{"compound": "Sc3GaP4", "space_group": "Cm", "method": "PBEsol", "⟨dNN⟩ (Sc site, 4-fold coordination) [Å]": 2.537}
{"compound": "SrPdO2", "space_group": "P4/mmm", "method": "MACE-MPA-0 (machine-learned potential)", "stiffness matrix element C44 [GPa]": 34.78, "VRH Poisson's ratio": 0.286, "isotropic aggregate VP [km/s]": 4.997, "vt (polycrystal) [km/s]": 2.735, "Debye characteristic temperature from elastic data [K]": 370.9}
{"compound": "K6BiAs", "space_group": "P4/mmm", "method": "LDA", "enthalpy of formation [eV per atom]": -0.46}
{"compound": "BaSrZr2O6", "space_group": "Amm2", "system": "-1.5% biaxial strain in the (100) plane", "method": "optB88-vdW", "computed bandgap energy [eV]": 3.22}
{"compound": "WCo3PtPd3", "space_group": "P-4m2", "system": "on the lattice of WCo3PtNi3", "method": "PBEsol", "computed bandgap energy [eV]": 0.00}
{"compound": "LaYAlGaO6", "space_group": "R3", "method": "PBE", "unit cell dimension a [Å]": 5.457, "c-axis lattice parameter [Å]": 13.22, "density [g/cc]": 6.143, "mean nearest-neighbor separation [Å]": 2.011, "d_min(La–first shell) [Å]": 2.385, "longest La bond length in the first coordination shell [Å]": 2.385}
{"compound": "BiIn3O6", "space_group": "R3", "system": "-1.2% biaxial strain in the (11-20) plane", "method": "PBE", "E_strain [meV/atom]": 2.620, "average of the two in-plane principal stresses (tension taken as positive) [GPa]": -2.285}
{"compound": "Na5LiF6", "space_group": "P-3m1", "method": "SevenNet-0 (machine-learned potential)", "remark": "without LO-TO splitting", "ω_max(Γ) [cm⁻¹]": 446}